Computed values

[MACE-MPA-0 (machine-learned potential)] CdGePAs [I212121]: volume = 24.6 Å³ per atom
[r²SCAN] IrLa3O7 [Cmcm]: volume = 14.5 Å³ per atom